- a shorted capacitor of polar (Pca21) Hf0.5Zr0.5O2 (111) between Rh(111) electrodes, 6 cation planes thick, ordered alloy, fcc Rh strained to fit the film, abrupt single-domain model, polarization counted from cubic fluorite, with 1/2 O added for each outermost cation at its top interface, polarized toward the top interface, at the interface that the polarization points toward: r²SCAN+rVV10 (remark: not checked against measurements; the film reconstructed here) area-normalised count of contacts from film oxygen to electrode rhodium 15.5 per nm², shortest contact distance between film O and electrode Rh atoms 1.98 Å, ⟨d⟩ of O(film)–Rh(electrode) contacts 2.13 Å, area-normalised count of contacts from film hafnium to electrode rhodium 15.5 per nm², shortest contact distance between film Hf and electrode Rh atoms 2.89 Å, ⟨d⟩ of Hf(film)–Rh(electrode) contacts 3.47 Å